Calculated properties

Within r2SCAN+rVV10, F-43m LiZnP(110) on Fd-3m MgAl2O4(110) is found to have a work of separation of 1.28 J/m2, a minimum distance across the interface d_min of 1.85 Å and an interface dipole Δ of 0.333 eV.

MgTiO₃(101̄4) on an OsP₂(010) substrate, lattice match 2 was studied in r2SCAN+rVV10, where its work of separation equals 0.982 J/m2, its minimum distance across the interface d_min equals 1.63 Å and its interface dipole Δ equals -0.889 eV.

Within r2SCAN+rVV10 with HSE06 band edges, Ag(111) on ZnO(11−20) (wurtzite structure) is found to have a φ_Bn of 0.356 eV. When Ag on ZnO is measured, the Schottky barrier for electrons is 0.68 eV (nonpolar face, vacuum-cleaved, internal photoemission).

Re(0001) on a Ba₃As₂O₈(0001) substrate was studied in r2SCAN+rVV10, where its minimum distance across the interface d_min equals 2.46 Å and its interface dipole Δ equals 3.91 eV.

P41212 Ti5Si4(001) on Pm-3m ThTe(111) was studied in r2SCAN+rVV10, where its work of separation equals 3.05 J/m2, its minimum distance across the interface d_min equals 2.70 Å and its work function of Ti₅Si₄ minus that of ThTe equals 1.24 eV.

PtCoO₂(0001) on a Pd₃Sn(111) substrate was studied in r2SCAN+rVV10, where its work of separation equals 4.62 J/m2, its minimum distance across the interface d_min equals 2.77 Å and its work function of PtCoO₂ minus that of Pd₃Sn equals 0.508 eV.

La₂O₂Se(011̄1)/Xe(100) was studied in r2SCAN+rVV10 with HSE06 band edges, where its valence band offset E_v(La₂O₂Se) − E_v(Xe) equals 3.09 eV and its conduction band offset E_c(La₂O₂Se) − E_c(Xe) equals -0.615 eV.

Within r2SCAN+rVV10 with HSE06 band edges, P6/mmm NdGa2(10-11) on Pmn21 Cu2CdGeS4(010) (remark: this method failed a lab check: a barrier's change between two metals on one substrate; 4f levels left out) is found to have a φ_Bn of 0.602 eV and a φ_Bp of 1.10 eV.

Within r2SCAN+rVV10 with HSE06 band edges, P63mc PbI2(0001) on F-43m GaAs(110), fit 2 is found to have a valence band offset E_v(PbI₂) − E_v(GaAs) of -1.46 eV and a conduction band offset E_c(PbI₂) − E_c(GaAs) of -0.564 eV.

I-42m Ag2BaGeS4(001) on P42/mnm SnO2(100) was studied in r2SCAN+rVV10, where its work of separation equals 0.732 J/m2, its minimum distance across the interface d_min equals 2.42 Å and its interface dipole Δ equals -0.800 eV.

Within r²SCAN, NdAu₂Al₂ (P4/nmm) is found to have a bulk modulus K of 109 GPa.

Within r2SCAN+rVV10, I-4 ZnGa2Se4(100) on Pm-3m KMgF3(100) is found to have a work of separation of 0.163 J/m2, a minimum distance across the interface d_min of 2.92 Å and an interface dipole Δ of -0.323 eV.

Ag(110)/Ba₂PCl(0001), lattice match 2 was studied in r2SCAN+rVV10 with HSE06 band edges (remark: this method failed a lab check: a barrier's change between two metals on one substrate), where its φ_Bn equals 1.31 eV and its φ_Bp equals 0.508 eV.

Pbcn Mo2C(101) on R-3m NaLuS2(0001) was studied in r2SCAN+rVV10, where its minimum distance across the interface d_min equals 2.39 Å and its interface dipole Δ equals 2.86 eV.

Within r2SCAN with HSE06 band edges, a film of Mo on amorphous HfSiO₄ (remark: a learned potential made the glass; doubtful) is found to have a φ_Bp of 4.75 eV.

Within r2SCAN+rVV10, monoclinic MoO₂(101̄) on a ferroelectric orthorhombic HfO₂(210) substrate (remark: this method failed a lab check: work of separation) is found to have a work of separation of 2.21 J/m2.

Within r2SCAN+rVV10, Fe₂B(101) on a TlBr(110) substrate (remark: this method failed a lab check: work of separation) is found to have a work of separation of 1.01 J/m2.

In0.3125Ga0.6875As/GaAs0.875Sb0.125 on GaAs(001) was studied in HSE06 + spin-orbit coupling, where its conduction band offset E_c(GaAs₀.₈₇₅Sb₀.₁₂₅) − E_c(In₀.₃₁₂₅Ga₀.₆₈₇₅As) equals 0.254 eV, its valence band offset E_v(In₀.₃₁₂₅Ga₀.₆₈₇₅As) − E_v(GaAs₀.₈₇₅Sb₀.₁₂₅) equals -0.0757 eV, its theoretical E_g(In₀.₃₁₂₅Ga₀.₆₈₇₅As) equals 0.878 eV and its theoretical E_g(GaAs₀.₈₇₅Sb₀.₁₂₅) equals 1.06 eV.

PbO(100)/SrMg₂Sb₂(0001) was studied in r2SCAN+rVV10 with HSE06 band edges, where its valence band offset E_v(PbO) − E_v(SrMg₂Sb₂) equals -1.67 eV and its conduction band offset E_c(PbO) − E_c(SrMg₂Sb₂) equals -0.0654 eV.

Within r2SCAN+rVV10 with HSE06 band edges, I4/mmm Sr2TiO4(001) on Fd-3m Si(100) is found to have a valence band offset E_v(Sr₂TiO₄) − E_v(Si) of -3.29 eV and a conduction band offset E_c(Sr₂TiO₄) − E_c(Si) of -0.867 eV.

Ca₃SiO(100) on a GaP(110) substrate was studied in r2SCAN+rVV10, where its work of separation equals 1.31 J/m2, its minimum distance across the interface d_min equals 2.25 Å and its interface dipole Δ equals -2.88 eV.

I4/mcm Ta5Si3(110) on Fm-3m Au(111) was studied in r2SCAN+rVV10, where its work of separation equals 3.57 J/m2, its minimum distance across the interface d_min equals 2.46 Å and its work function of Ta₅Si₃ minus that of Au equals -1.05 eV.

Within r2SCAN+rVV10, P63/mmc MoS2(0001) on P3121 GaAsO4(0001) is found to have a work of separation of 0.302 J/m2, a minimum distance across the interface d_min of 2.77 Å and an interface dipole Δ of -0.460 eV.

InN(0001)A on a Cs₂ZrCl₆(111) substrate was studied in r2SCAN+rVV10, where its work of separation equals 0.779 J/m2 and its minimum distance across the interface d_min equals 2.83 Å.